cubic ruthenium monoaluminide (Pm-3m), Zr diffusing by the vacancy mechanism, on Al's site, paired with a vacancy of Al by RPBE on r²SCAN geometries (remark: not checked against measurements; a structure wasn't relaxed in its final electronic state; an upper bound; activation energies built on it missed their lab check) → barrier to long-range 3D migration 2.99 eV, highest transition-state energy among the impurity hops, referenced to the ground-state impurity–vacancy complex 2.90 eV
reaction of adsorbed ZrCl4 with adsorbed AlCl3 to adsorbed AlCl4 and adsorbed ZrCl3 on Al-terminated D0₂₃-ZrAl3(110) by harmonic transition-state theory on rev-vdW-DF2 (remark: this method missed its lab check on barriers; a much lower path may exist; further bonds break past the saddle) → log10 k_fwd (s⁻¹ per site, unit coverages) at 200 °C -7.2, log10 k_fwd (s⁻¹ per site, unit coverages) at 300 °C -3.8, log10 k_fwd (s⁻¹ per site, unit coverages) at 400 °C -1.4, log10 k_b (s⁻¹ per site, unit coverages) at 300 °C 3.6
O on N's site with added H near the interface of Si3N4 on the polar faces of Al0.25Ga0.75N, 4.1 Å into the Al0.25Ga0.75N from interface 1, the metal face, (0001), of Al0.25Ga0.75N against Si3N4 by HISS (remark: one site in one model; the passivant doesn't stay bonded at the defect; its depth differs with its charge; not checked against measurements) → passivation energy referenced to molecular H2 (negative = exothermic, E_F at mid-gap of Al0.25Ga0.75N) 1.37 eV
a-GaZnO (Ga:Zn = 1:1), Zn atom (bonded to 4 O at 1.92 to 2.05 Å), defect-free, quenched sample 6 by LAK on r²SCAN geometries (remark: such values missed their lab check; a learned potential made the glass) → ⁶⁷Zn C_Q 13.9 MHz
Mn substituting for Cu at the Σ5 (310)[001] symmetric tilt grain boundary in θ-CuAl2, 2.2 solute atoms per nm² by PBEsol + Landauer transport (remark: the same calculation in r2SCAN missed its lab check on pure metals' clean boundaries; may include another fault beside the boundary; the solute hardly binds there; the solute's site lies off the boundary plane; the functionals differ widely on the added resistance; what a magnetic solute adds depends strongly on the functional; the functionals differ on the solute's moment; may not be converged) → solute-induced increase in specific grain boundary resistance 0.337 fΩ m², resistance-area product 0.784 fΩ m², mean reflection coefficient for electrons 42.9 %, ballistic Landauer conductance per unit area 0.5462 ×10¹⁵ S/m²
deprotonation of [TaO(C2HO4)(C2O4)(H2O)2] to [Ta(C2O4)2(OH)2(H2O)]⁻ and H⁺ in aqueous solution, ligand, in any protonation state: oxalate by PBE0-D3(BJ)/SMD//B3LYP-D4 with 12 explicit outer waters (remark: the same calculation in ωB97M-V/SMD missed its lab check; the method's mean absolute error on like measurements is 2.2 log units) → ionisation constant pKa at 25 °C -1.8
the reaction Ru(Me-amd)2(CO)2* → Ru(CH3NC(CH3)NCH2)(Me-amd)(CO)2* + H* on Ru(10-15) precovered with 5.9 NH per nm², 1.69 nm² cell, Me-amd: N,N'-dimethylacetamidinate by harmonic transition-state theory on RPBE//rev-vdW-DF2 (remark: the layer rearranges into a higher form than its reference, and a lower one may exist; the search may have missed a lower arrangement of the layer; may be too fast, as any rise to the separated fragments isn't counted) → base-10 logarithm of the reaction probability per incident gas molecule at 300 °C, if not blocked by the layer -28.9
a-InGaO (In:Ga = 1:2), O atom (neighbours Ga at 1.82 Å (which has 4 O), In at 2.21 Å (7 O), In at 2.22 Å (5 O); 2.97 Å from the defect) at an O vacancy (charge 0; the missing O was bonded to 1 In and 2 Ga; nearest metals In at 1.7 Å, Ga at 1.8 Å, Ga at 2.8 Å, Ga at 3.1 Å and In at 3.3 Å), 1 eV broadening, energy scale calibrated to ZnO's measured peak by r²SCAN with half a core hole (remark: such values missed their lab check; a learned potential made the glass; includes a lasting rearrangement of the glass) → O K-edge XAS peak position (5th of 6 peaks) 543.0 eV, O K-edge XAS peak position (6th of 6 peaks) 545.3 eV
B1 magnesium monoxide, Ge atom occupying a Mg lattice site, charge +1, spin 1/2, about Oh symmetry, nucleus: Ge with 6 O at 2.07 to 2.11 Å, part of the defect and with the most spin by HSE (remark: this charge is never the stable one) → e²qQ/h of ⁷³Ge 0.00 MHz, ∫(ρ↑ − ρ↓) dV over the atom's Voronoi cell 0.356 electrons, s-orbital spin population in the atom's PAW sphere 0.402 electrons, atomic p spin population ρ_p (PAW sphere) -0.005 electrons, atomic d spin population ρ_d (PAW sphere) -0.003 electrons
amorphous SiO2 with 4.1 F per nm², etch step (*O)3SiF + CF2(g) → (*O)2SiF-CF2-*O (CF2 inserting into the Si-O back bond), at a site with one Si that starts bonded to F at 1.56, O at 1.61, O at 1.62 and O at 1.64 Å, whose 1.62 Å bond breaks, 1.45 nm² cell by HSE06-D3(BJ)//r²SCAN+rVV10 with a CCSD(T) cluster correction (remark: not checked against measurements; one patch of a glass that a learned potential made; one site of one small amorphous model; the surface is metastable, as it has a lower form) → E_ads = E(surface + reactant) − E(surface) − E(reactant) -0.26 eV, product energy relative to the separated reactants -1.08 eV
gaseous AlH2(OiPr), name: dihydrido(isopropoxo)aluminium by G0W0@ωB97X-D3(BJ)//ωB97X-D3(BJ) (remark: not checked against measurements) → binding energy of occupied level 14, counted from the highest, with levels of like energy grouped 24.6 eV, binding energy of occupied level 15, counted from the highest, with levels of like energy grouped 30.4 eV
AlN(10-10), with one NH2 on each top Al and one H on each top N, band of the antisymmetric N-H stretch of NH2 bonded to Al and Hf (one mode per cell) at the reacting site before the step N-H* + N-Hf(NH2)3* → (N)2Hf(NH2)2* + NH3 (earlier: HfCl4 binds at N-H and loses Cl as HCl, then NH3 replaces the grafted group's Cl with NH2, releasing HCl (three times)), 0.9 nm² cell by rev-vdW-DF2 → band position (harmonic approximation) 3398 cm^-1
monoclinic HfO2(001) on amorphous SiO2, Hf atom (bonded to 7 O at 2.04 to 2.48 Å; 4.6 Å from the defect's centre; 1.2 Å into the monoclinic HfO2 from the interface) at interstitial H (charge +1; 0.6 Å into the amorphous SiO2 from the interface) in a stack by PBEsol ΔSCF on HSE06 geometries (remark: atoms' shifts narrowly missed their lab check; one small model of the interface; the frozen core made Hf's shifts 21% too large in test molecules) → Hf 4f BE shift vs. the same atom without the defect 0.28 eV, initial-state contribution to the Hf 4f core-level shift relative to the same atom without the defect 0.28 eV, screening part of the defect-induced Hf 4f core-level shift (same atom, with vs. without the defect) 0.00 eV
amorphous InGaZnO4 generated with a cooling rate of 3 K/ps, In atom (bonded to 7 O; 3.97 Å from the defect) at an O vacancy holding one H (charge +1; as H on metal; the missing O was bonded to 2 In and 2 Zn; nearest metals Zn at 1.9 Å, In at 2.0 Å, Zn at 2.3 Å, In at 2.4 Å and Ga at 3.4 Å) by r²SCAN (remark: such values missed their lab check, which had only other elements; a learned potential made the glass) → ¹¹⁵In C_Q -192 MHz, quadrupolar asymmetry 0.58
a single Ti adatom at a close-packed step of V(110) by transition-state theory on r²SCAN+rVV10 with PBEsol's prefactor (remark: this method missed its lab check on barriers; the program warned about an electronic state; only a scale, as the barrier is under 3 kT) → per-path rate constant for adatom hopping on the terrace at 25 °C 3.7e+11 s⁻¹, per-path rate constant for adatom hopping on the terrace at 100 °C 5.8e+11 s⁻¹, per-path rate constant for adatom hopping on the terrace at 250 °C 9.9e+11 s⁻¹, per-path rate constant for adatom hopping on the terrace at 400 °C 1.3e+12 s⁻¹
GaN(10-10) surface with one NH2 bonded to each topmost Ga atom and one H to each topmost N atom, reaction N-H* + InMe3 → N-InMe2* + CH4 (first ligand exchange), 0.99 nm² cell by rev-vdW-DF2//r²SCAN+rVV10 (remark: not checked against measurements) → E(pre-reaction complex) − E(surface) − E(gas-phase reactant) -0.90 eV, net energy change from isolated reactants to isolated products -0.96 eV, ΔE from infinitely separated reactants to infinitely separated products for the best of the sites tested -1.65 eV, energy of reaction with all products still adsorbed, relative to the isolated reactants -1.15 eV, energy cost of releasing the product molecule from the surface into the gas phase 0.19 eV
bare Rh(111), ordered monolayer of the thiol C6H6S (R-SH → RS* + ½ H2, R = phenyl), 4.6 molecules per nm², 2 per cell by r²SCAN+rVV10 on rev-vdW-DF2 geometries (remark: not checked against measurements) → ΔE_rxn per molecule (vs uncoated surface + gas, negative if favourable) -2.31 eV, bare-surface work function Φ_0 5.25 eV
SnO2(110) (rutile, initially clean) following 1:2 O-to-Br exchange of 3.1 O/nm², removal of one surface atom as SnBr4(g), 1.29 nm² cell by HSE06//r²SCAN+rVV10 (remark: not checked against measurements; an upper bound; sensitive to the slab's thickness) → ΔE_rem (minimum over sites found, any ligands supplied by the surface) 2.55 eV
tetragonal niobium trialuminide (I4/mmm), diffusion of interstitial S, at the highest saddle for diffusion within the (001) plane, S next to 4 Al and 2 Nb, host Al displaced off the lattice sites by r²SCAN → shortest S-Al interatomic distance 2.08 angstrom, shortest S-Nb interatomic distance 2.49 angstrom, off-center displacement of S from the vacancy at the nearest ideal Al site 1.36 angstrom, S jump distance 1.52 angstrom
6-cation-layer unsupported (101) slab of anatase TiO2 (space group I41/amd), 2×1 cell, bare, doped with 2 N for O and 1 O vacancy per 39 Å² cell, dopants in the middle layers by r²SCAN on r²SCAN+rVV10 geometries (remark: not checked against measurements) → solution energy with NH3 consumed and H2O released 2.634 eV per N, absolute difference in vacuum-level step between the doped and undoped films 0.05 eV
non-crystalline In–Ga–Zn oxide with [In]:[Ga]:[Zn] = 1:3:6, O atom (bonded to 4 Zn; 3.49 Å from the defect) at an O vacancy holding one H (charge -1; as H on metal; the missing O was bonded to 1 Ga and 3 Zn; nearest metals Zn at 1.5 Å, Ga at 1.7 Å, Zn at 2.0 Å, Zn at 2.3 Å and Ga at 3.4 Å) by LAK on r²SCAN geometries (remark: such values missed their lab check; a learned potential made the glass; metals trap two of the electrons, and in HSE06 such forms are almost never as stable as charge +1) → ¹⁷O quadrupolar coupling constant C_Q 1.84 MHz
baddeleyite-type hafnium(IV) oxide, Mg atom occupying a Hf lattice site paired with a Ta atom occupying a Hf lattice site, charge 0, spin 1/2, about C1 symmetry, nucleus: Mg with 6 O at 2.01 to 2.25 Å, part of the defect, 2.16 Å from the atom with the most spin by r²SCAN on HSE06 geometries (remark: this charge is never the stable one) → ²⁵Mg nuclear quadrupole coupling constant 4.27 MHz, ∫(ρ↑ − ρ↓) dV over the atom's Voronoi cell -0.004 electrons
cubic Mo3Al (Pm-3n), Ru atom occupying an Al lattice site, rich limits set by the pure elements or spontaneous vacancies, ignoring other compounds by optB86b-vdW on r²SCAN geometries (remark: not checked against measurements) → solution energy of Ru under Mo-rich conditions, relative to bulk Ru 0.66 eV, solution energy of Ru under Al-rich conditions, relative to bulk Ru 1.57 eV
hexagonal carborundum (P63mc), C_i at the 90° C-core Shockley partial in the basal plane, 4H polytype, Burgers vector 1/3⟨1-100⟩, line along ⟨11-20⟩, glide plane (0001), core structure: glide set, with the single-period reconstruction, one defect per 12.3 Å of line by HSE06 on r²SCAN geometries (remark: the same calculation in r2SCAN missed its lab check in Si; may include the metastable core's own relaxation) → E_b to the dislocation (q = 0, E_b > 0 attractive) 5.65 eV, E_b to the dislocation (q = +2, E_b > 0 attractive) 4.86 eV, E_b to the dislocation (q = +1, E_b > 0 attractive) 5.00 eV, E_b to the dislocation (q = -1, E_b > 0 attractive) 5.98 eV
In(CH3)(OH)2 + H2O → In(OH)3 + CH4 TS (protolysis, gas phase), singlet path by ωB97X-D3(BJ) → In-C distance (breaking bond) 2.36 angstrom, Mayer bond order (MBO) of the In–C bond being broken 0.57, H-O distance (breaking bond) 1.26 angstrom, Mayer bond order (MBO) of the H–O bond being broken 0.41, r_In–O (forming bond) 2.15 angstrom, MBO of the forming In–O bond 0.54
molybdenite (moly disulfide) (P63/mmc), W atom occupying a Mo lattice site paired with a S vacancy defect, 2H polytype, at the measured lattice, charge 0, atom: W with 5 S at 2.36 to 2.39 Å, part of the defect by PBEsol ΔSCF on r²SCAN geometries (remark: such values missed their lab check, which had only other elements) → W 4f core-level binding energy shift relative to substitutional W on the Mo site in charge state 0 -0.11 eV
reaction CoCp(CO)2* → CoCp(CO)* + CO* on Co/Si-terminated CoSi(100) precovered with 6.4 Cl per nm², 1.56 nm² cell by r²SCAN+rVV10//rev-vdW-DF2 (remark: the same calculation in rev-vdW-DF2 missed its lab check on clean surfaces' barriers; the barrier may be too high, as the path starts above the reactants' lowest state; any barrier to entering the layer is left out; the slab's lower magnetic state isn't used) → energy of the activated complex relative to the reactant in the gas phase -0.63 eV
sphalerite-type AlN with Be and Ti occupying 25% and 25% of the cation sublattice, respectively, stress-free, one quasi-random Al24Be12Ti12N48 cell by r²SCAN (remark: not checked against measurements) → total energy relative to the wurtzite structure 72.5 meV per formula unit
a-GaZnO (Ga:Zn = 1:5), O atom (bonded to 4 Zn; 3.33 Å from the defect) at interstitial H (charge -1; as a hydroxyl; nearest metals Zn at 2.5 Å, Zn at 2.6 Å, Zn at 2.7 Å, Zn at 2.8 Å and Zn at 2.9 Å) by r²SCAN (remark: such values missed their lab check; a learned potential made the glass; metals trap two of the electrons, and in HSE06 such forms are almost never as stable as charge +1; includes a lasting rearrangement of the glass) → ¹⁷O quadrupolar coupling constant C_Q 1.30 MHz, quadrupolar asymmetry 0.60
gas-phase ion-pair formation e⁻ + ZnH(OSiMe3) → Zn(OSiMe3)⁺ (rearranged) + H⁻ + e⁻ by CCSD(T)//ωB97X-D3(BJ) (remark: not checked against measurements) → reaction threshold energy from thermochemistry at 0 K 8.87 eV
a shorted capacitor of polar (Pca21) Hf0.5Zr0.5O2 (001) between Cu(111) electrodes, 8 cation planes thick, ordered alloy, fcc Cu strained to fit the film, abrupt single-domain model, polarization counted from cubic fluorite, polarized from bottom to top, with one O moved from the film's outermost layer into the electrode at the top interface, one per 79 Å², neutral cell, planes counted from the interface that the polarization points away from by r²SCAN+rVV10 (remark: not checked against measurements) → average Bader charge of the cations in cation plane 1 2.59 e, average Bader charge of the cations in cation plane 2 2.67 e, average Bader charge of the cations in cation plane 3 2.67 e, average Bader charge of the cations in cation plane 4 2.68 e, average Bader charge of the cations in cation plane 5 2.68 e, average Bader charge of the cations in cation plane 6 2.68 e
otherwise hydrogen-terminated diamond(111), reaction NH3(g) → NH2* + H* (dissociative adsorption) at two neighbouring top atoms (bare C and bare C), 0.88 nm² cell by r²SCAN+rVV10 (remark: its electronic state is in doubt) → zero-point energy correction to the activation energy from the adsorbed state -0.14 eV